DFT results

crystal; system; method; remark; net charge on O from ground-state IAO population analysis [e]
a-Al2O3-coated a-InGaZnO4; "O atom (bonded to 1 Al at 1.79 Å, 1 Ga at 1.90 Å and 1 Zn at 1.97 Å; 4.3 Å from the defect's centre; 1.8 Å into the amorphous InGaZnO4 from the interface) at an O vacancy with added 2 Cl (charge 0; 0.4 Å into the amorphous InGaZnO4 from the interface) in a stack"; HSE06; "one small model of the interface; includes a wider rearrangement of the stack"; -0.95
Hf0.5Zr0.5O2 (orthorhombic, (100) orientation) on SiO2 (amorphous); "O atom (bonded to 1 H at 0.98 Å, 1 Si at 1.64 Å and 1 Hf at 2.30 Å; bonded to the added H; 0.7 Å into the amorphous SiO2 from the interface) at an O vacancy with added H (charge +3; 1.4 Å into the amorphous SiO2 from the interface) in a stack"; HSE06; "one small model of the interface; the alloy is an ordered stand-in; includes a wider rearrangement of the stack; atoms move off their sites; the passivant doesn't stay bonded at the defect"; -0.78
interface model of monoclinic HfO2(001) on a-SiO2; "O atom (bonded to 1 N at 1.36 Å and 2 Hf at 2.12 to 2.25 Å; bonded to the added N; 0.9 Å into the monoclinic HfO2 from the interface) at an O vacancy with added N (charge +2; spin moment 1 μB; 0.3 Å into the amorphous SiO2 from the interface) in a stack"; HSE06; "one small model of the interface; includes a wider rearrangement of the stack; atoms move off their sites"; -0.40